Hf-site La in HfO2 (Pca21) (charge +1, spin 1, about C1 symmetry, nucleus: La with 8 O at 2.28 to 3.03 Å, part of the defect, 4.7 Å from the atom with the most spin) was studied in DFT-HSE06 (remark: a lower, rearranged state exists; the defect's images may have set the spin's place; the electron may be partly the host's own), where its spin density integrated over the atom's Voronoi cell equals 0.042 electrons, its spin-up minus spin-down s occupation in the atom's PAW sphere equals 0.005 electrons, its p-projected spin magnetization within the atom's PAW sphere equals 0.028 electrons, its d-projected spin magnetization within the atom's PAW sphere equals 0.006 electrons and its N_f↑ − N_f↓ in the atom's PAW sphere equals 0.007 electrons. A complex of O-site F and O-site N in monoclinic ZrO2 (P21/c) (charge +1, spin 1/2, on the O site with 3 Zr at a mean 2.09 Å and the O site with 3 Zr at a mean 2.09 Å, about C1 symmetry, nucleus: F with 3 Zr at 2.17 to 2.35 Å, part of the defect, 2.6 Å from the atom with the most spin) was studied in r2SCAN on HSE06 geometries (remark: this charge is never the stable one), where its spin density integrated over the atom's Voronoi cell equals -0.001 electrons. Si-site Zn in β-SiC (3C polytype, charge 0, spin 1, about C3v symmetry, nucleus: Si with 4 C at 1.87 to 1.90 Å, 1.87 Å from the atom with the most spin, mean of 6 alike) was studied in DD-PBE0 on HSE06 geometries, where its spin density integrated over the atom's Voronoi cell equals 0.009 electrons. Within PBEsol on HSE06 geometries, a complex of N at a substitutional site and Se at a substitutional site in c-Si (charge 0, spin 1/2, about C3v symmetry, nucleus: Si with 4 Si at 2.36 Å, 5.88 Å from the atom with the most spin, mean of 6 alike) (remark: the cell is far too small for this state; sensitive to the k-mesh) is found to have a spin density integrated over the atom's Voronoi cell of 0.007 electrons.